{"formula": "tetragonal Be1 F4 Hg1", "sg": "I4_1/amd, #141", "xc": "HSE06", "theoretical energy gap [eV]": 5.19}